Computed values

When an interstitial carbon atom (C(i)) in orthorhombic HfO2 (Pca2_1) (at the global minimum of its migration energy profile) is calculated with GGA-PBEsol (remark: a rival form or path lies close; not checked against measurements), the lowest eigenvalue of the elastic dipole tensor in charge state -2, with the Fermi level at the VBM (positive for lattice expansion) is 2.7 eV, the intermediate principal double-force moment of the defect (elastic dipole, positive = expansive), charge -2, Fermi level at the top of the valence band is 12.4 eV and the P_1 in the -2 charge state for E_F = E_v (elastic dipole principal values ordered P_1 ≥ P_2 ≥ P_3, positive for dilatation of the crystal) is 24.7 eV. We ran r2SCAN+rVV10 on a single Co adatom on a (1×1) Co monolayer on Cu(111) (remark: this method missed its lab check on metal adatoms; the added element's arrangement is assumed) and found that its energy of adsorption from the free atom (negative for stable adsorption) is -4.406 eV. We ran r²SCAN on one H trapped in an O vacancy in amorphous InGaZnO4 (-1 charge state, H–Zn and H–In bond lengths 1.77 and 1.85 Å, shortest H···O distance 2.45 Å) (remark: a learned potential made the glass; this method's wavenumbers just missed their lab check) and found that its largest harmonic wavenumber of the hydrogen vibrations is 1426 1/cm and its Bader charge of the hydrogen atom is -0.46 e. We ran GGA-PBEsol on Pca2_1 HfO2:(La,Gd) with 3.12% La and 3.12% Gd on the cation sublattice and 1.56% charge-compensating V_O on the O sublattice (σ = 0, Hf30LaGdO63 SQS (one configuration), homogeneous P reversal through Pbcm, O anions traversing the metal planes) (remark: not checked against measurements) and found that its energy barrier to polarisation reversal, ΔE_b is 152.5 meV per formula unit, its energy of the polarization-reversed state with respect to the starting state, for a fixed dopant arrangement is -3.9 meV per formula unit and its ferroelectric polarization P_s along c, half of the total reversal 2P_s is 66.3 μC cm⁻². When an interstitial H defect in the near-interface region of an Al2O3/4H-SiC(0001) stack (2.5 Å into the 4H-SiC from interface 1, the Si face, (0001), of 4H-SiC against Al2O3, bonded to 1 C + 1 Si at charge +1, bonded to 3 Si at charge -1) is calculated with TASK (remark: one site in one model; a metastable level in HSE06; its depth differs with its charge; the same calculation in HSE06 missed its lab check), the E(+1/0) − E_V in terms of the 4H-SiC valence band edge is 2.61 eV. We ran scalar-relativistic CCSD(T) on an isolated pair of neutral K and Ir atoms (lowest electronic state found, head-on collision, by centre-of-mass energy) (remark: not checked against measurements) and found that its internuclear separation at closest approach for E = 300 eV is 0.846 Å, its internuclear separation at closest approach for E = 1000 eV is 0.617 Å and its internuclear separation at closest approach for E = 3000 eV is 0.4363 Å. When the band of the Si-Si stretch of SiH bonded to two Cl and Si (mixed with the motion of the slab's own bonds; symmetric Si-Cl stretch of Cl bonded to Si; one mode per cell) at the reacting site after the step SiH2Cl2(g) → SiHCl2* + H* (at the two atoms of one dimer (bare Si and bare Si)) on clean Si(001)-(2×1) surface (simulation cell of 2.4 nm²) is calculated with rev-vdW-DF2 (remark: the product may have lower forms), the average length of the stretching bonds is 2.329 Å. We ran DFT-LDA on perovskite-type SrTiO3 in which barium replaces 3 of the strontium atoms in 4 formula units (lowest arrangement found, (001) film at -3% biaxial strain, space group P4mm, pseudocubic axes a ≤ b, single domain at 0 K and fixed strain) (remark: the same calculation in r2SCAN+rVV10 missed its lab check; for one orientation of the dopants; the cell is polar, so this may be a frozen ferroelectric's response; omits the quantum motion that keeps real SrTiO3 non-polar) and found that its large-signal out-of-plane permittivity over ±1 MV/cm is 24.6, its change in out-of-plane polarization from 0 to 1 MV/cm, for the stiffer sign of the field is 2.03 μC cm⁻² and its energy density ∫E dP on charging to 1 MV/cm in the stiffer of the two out-of-plane directions is 1.00 J/cm³. We ran ωB97M-V//PBE0-D3(BJ) on gaseous MoI3 and found that its spin-state splitting E_BS-doublet − E_quartet is 65.9 kJ mol⁻¹. We ran harmonic transition-state theory on rev-vdW-DF2 on the reaction Al(CH2CHCH2)Cl2* → Al(CH2CHCH2)Cl* + Cl* on Al/Co-terminated CoAl(110) (remark: this method missed its lab check on barriers) and found that its decadic logarithm of the forward rate coefficient in s⁻¹ at 200 °C is 11.1, its decadic logarithm of the forward rate coefficient in s⁻¹ at 300 °C is 11.3, its decadic logarithm of the forward rate coefficient in s⁻¹ at 400 °C is 11.5, its log10 of the backward rate constant in site⁻¹ s⁻¹ at 300 °C and unit coverages is 9.9 and its log10 of the reaction probability per incident gas molecule at 300 °C is 0.0. When Hf-substituted wurtzite GaN (cation-site fraction 12.5%) with compensating cation vacancies (cation-site fraction 4.17%) (zero stress, one Ga40Hf6N48 SQS supercell, coherent switching path through the planar layered-hexagonal structure) is calculated with GGA-PBEsol (remark: not checked against measurements), the energy barrier to polarisation reversal, ΔE_b is 290.7 meV per formula unit, the energy of the polarization-reversed state with respect to the starting state, for a fixed dopant arrangement is -0.4 meV per formula unit and the ferroelectric polarization P_s along c, half of the total reversal 2P_s is 121.1 μC cm⁻². When gaseous Cu(NMe2) (name: (dimethylamido)copper) is calculated with binary-encounter-Bethe (BEB) theory on Hartree-Fock orbitals with an ωB97M-V threshold (remark: not checked against measurements; Hartree-Fock's electronic state may differ from DFT's), the σ_ion (total, electron impact, 50 eV) is 10.3 Å², the σ_ion (total, electron impact, 70 eV) is 11.2 Å², the σ_ion (total, electron impact, 100 eV) is 11.3 Å², the σ_ion (total, electron impact, 200 eV) is 9.71 Å², the σ_ion (total, electron impact, 500 eV) is 6.26 Å² and the σ_ion (total, electron impact, 1000 eV) is 3.97 Å². When a C dangling bond back-bonded to three Si atoms near the interface of SiO2 on the polar (0001) and (000-1) faces of 4H-SiC (0.8 Å into the 4H-SiC from interface 2, the C face, (000-1), of 4H-SiC against SiO2, total charge 0, reaction: C• + HF → C-F + H) is calculated with HISS (remark: one path at one site in one model; not checked against measurements), the energy barrier from the initial state to the transition state is 3.12 eV, the reverse barrier is 1.09 eV and the reaction energy, ΔE is 2.03 eV. When [Cu(CH4N2O)(H2O)5]²⁺ in aqueous solution (octahedral, doublet, ligand bound by 1 carbonyl O; ligand, in any protonation state: urea) is calculated with ωB97M-V/SMD//B3LYP-D4 with no outer waters, the IAO charge on Cu is 1.46 e, the intrinsic atomic orbital charge on the urea ligand is 0.11 e, the average intrinsic atomic orbital (IAO) charge per coordinated water molecule is 0.08 e, the intrinsic atomic orbital (IAO) charge of the most positive hydrogen is 0.441 e and the net spin population (α − β) on Cu is 0.80. We ran rev-vdW-DF2 on O3* → O2* + O* on Rh(111) precovered with 9.9 O/nm² (A = 1.01 nm²) (remark: this method missed its lab check on clean surfaces' barriers; the layer rearranges into a higher form than its reference, and a lower one may exist; it may split as it lands; the saddle has no imaginary mode on a rigid slab; the search may have missed a lower arrangement of the layer) and found that its activation barrier relative to the adsorbed reactant is 0.18 eV. We ran HSE on an O vacancy with 2 N in place of 2 O beside it near the interface of amorphous HfO2 on amorphous In3GaZn2O8 (0.1 Å into the amorphous HfO2 from interface 1) (remark: one site in one model; a lower structure may be missing; the defect moves or rebonds away from this site; an unsure charge correction; not checked against measurements) and found that its ΔE_pass vs. gas-phase N2 and O2 molecules, negative if exothermic, E_F at the mid-gap of a-In3GaZn2O8 is 6.90 eV. When the reaction MoCl5 → MoCl4* + Cl* at a full inhibitor layer of methanethiol (bound by MeSH → CH3S* + ½ H2; 7.8 per nm²) on clean molybdenum (110) surface (1.54 nm² surface unit cell, gas-phase pressure of 10 Pa) is calculated with transition-state theory on optB88-vdW//r2SCAN+rVV10 (remark: not checked against measurements; an unconfirmed saddle; each molecule is taken to wait as the bound ion; the adsorbed precursor is ionized, so this holds only at about one per cell; with estimated vibrations), the common logarithm of the forward reaction rate coefficient (per second, from the adsorbed state) at 400 °C is 0.7. We ran HSE06 on r2SCAN geometries on a Ga atom (neighbours O at 1.82, 1.84, 1.88 and 1.89 Å; nearest metal Zn at 3.05 Å; 2.28 Å from the defect) at interstitial H (charge +1; as a hydroxyl; nearest metals Ga at 2.3 Å, Zn at 2.6 Å, Ga at 2.7 Å, Zn at 2.9 Å and Zn at 3.1 Å) in amorphous Ga-Zn-O with Ga:Zn = 1:5 (remark: such values missed their lab check; a learned potential made the glass) and found that its ⁷¹Ga quadrupolar coupling constant C_Q is 18.3 MHz and its η (EFG) is 0.43. When one Rh atom on free-standing graphene with a six-atom hole (one ring) is calculated with rev-vdW-DF2 on r2SCAN+rVV10 geometries (remark: the same calculation in r2SCAN+rVV10 missed its lab check), the binding strength at the deepest site, measured from the isolated atom (positive if bound) is 7.91 eV and the energy at the most stable site relative to an adatom on the pristine sheet is -6.14 eV. When the gas-phase reaction As(NEt2)3 + NH3 → As(NH2)(NEt2)2 + HNEt2 is calculated with PBE0-D3(BJ), the modulus of the imaginary harmonic frequency of the transition structure is 185 1/cm, the length of the N-H bond being cleaved at the first-order saddle point is 1.557 Å, the length of the As-N bond being cleaved at the first-order saddle point is 2.089 Å, the length of the incipient N-H bond at the first-order saddle point is 1.100 Å and the length of the incipient As-N bond at the first-order saddle point is 2.355 Å. When the gas-phase reaction cyclo[C(CH2CH3)(SiCl3)CHCHCHCH] → cyclo[C(CHCH3)CHCHCHCH] + SiHCl3 is calculated with ωB97M(2)//PBE0-D3(BJ) (remark: not checked against measurements), the ΔH_298K of reaction is 124.6 kJ mol⁻¹. We ran ωB97M-V//PBE0-D3(BJ) on gaseous NbBr2 and found that its spin-state splitting E_BS-doublet − E_quartet is 49.2 kJ mol⁻¹. When a Zn atom (neighbours O at 1.90, 1.97, 1.99 and 2.20 Å; nearest metal Zn at 2.91 Å; 2.77 Å from the defect) at an O vacancy (charge +2; the missing O was bonded to 2 In and 1 Zn; nearest metals In at 2.0 Å, In at 2.1 Å, Zn at 2.8 Å, Zn at 3.3 Å and Zn at 3.5 Å) in amorphous In-Zn-O with In:Zn = 1:1 is calculated with r²SCAN (remark: not checked against measurements; a learned potential made the glass; without the cell's charged background, about 0.2 eV higher per unit of positive charge; with the core hole its sign may differ), the initial-state Zn 1s core-level binding energy shift relative to the Zn average in the defect-free film is 0.41 eV and the ΔE_B(Zn 1s, initial state) with respect to the same site in the defect-free cell is 0.80 eV. We ran CCSD(T)//ωB97X-D3(BJ) on the gas-phase dissociative ionization e⁻ + BMe2Br → BMeBr⁺ + CH3 + 2 e⁻ (remark: not checked against measurements) and found that its 0 K thermochemical threshold energy is 11.08 eV. When a vacancy of Se in free-standing monolayer SnSe (puckered) is calculated with HSE (remark: such sites, shapes and spins missed their lab check), the net magnetic moment from spin at q = +2 is 0.0 μB, the net magnetic moment from spin at q = +1 is 1 μB, the net magnetic moment from spin at q = 0 is 0.0 μB, the net magnetic moment from spin at q = -1 is 1 μB and the net magnetic moment from spin at q = -2 is 0.0 μB. When 3-hexyne adsorbed on amorphous SiO2 with 4.1 OH per nm² (associative (non-dissociative) adsorption at 0.69 nm⁻²) is calculated with r2SCAN+rVV10 (remark: one small patch, and a learned potential made the glass; the surface is metastable, as it has a lower form), the minimum nonbonded C(ads)···H(surf) distance is 2.14 Å. When gaseous CrO2 (name: chromium dioxide) is calculated with binary-encounter-Bethe (BEB) theory on Hartree-Fock orbitals with an ωB97M-V threshold (remark: not checked against measurements; its ionization threshold is unsure; Hartree-Fock's electronic state may differ from DFT's), the σ_ion (total, electron impact, 100 eV) is 5.40 Å², the σ_ion (total, electron impact, 200 eV) is 4.89 Å², the σ_ion (total, electron impact, 500 eV) is 3.22 Å² and the σ_ion (total, electron impact, 1000 eV) is 2.05 Å². When a SiF adsorbate layer on Si-terminated IrSi(011), indexed with b < a < c (A = 1.57 nm²) is calculated with rev-vdW-DF2, the work function Φ at 10.2 nm⁻² is 6.33 eV and the average Bader charge per adsorbate at a coverage of 10.2 nm⁻² is 0.32 e. We ran GGA-PBEsol on pseudomorphic V on bare TaC(100) (remark: the same calculation in r2SCAN+rVV10 missed its lab check on wetting; the program warned about an electronic state) and found that its binding energy per atom of the first monolayer relative to free atoms (positive = bound) is 5.04 eV. When hafnium replacing silicon (HfSi) in 4H-SiC (polytype 4H, Si_k site, neutral charge state, directional average) is calculated with PBEsol (partly with r2SCAN force constants) + T-matrix and Boltzmann transport (remark: the same calculation in r2SCAN missed its lab check; from a small supercell, whose images affect the defect strongly), the concentration of defects at which the phonon thermal conductivity at room temperature falls by 10% is 9.3e+17 per cm³ and the concentration of defects at which the phonon thermal conductivity at room temperature falls by 50% is 2.7e+19 per cm³. When the gas-phase dissociation C3F3 → CFCCF + F (parent molecule: trifluoropropargyl radical) is calculated with PBE0-D3(BJ)//ωB97X-D3(BJ) (remark: not checked against measurements; a ground state's spin is unsure), the bond dissociation energy at 0 K is 4.93 eV. When the gas-phase ion-pair formation e⁻ + CoCp(NH3) → Co(NH3)⁺ + Cp⁻ + e⁻ is calculated with B2GP-PLYP-D3(BJ)//ωB97X-D3(BJ) (remark: not checked against measurements; spin-contaminated; an electronic state is unsure), the 0 K thermochemical threshold energy is 8.35 eV.